Calculations on a Ge-on-Si substitution in a sheet of ScSiSe₃ (1/8 substitution) with PBEsol yield an ionization potential of 6.1 eV.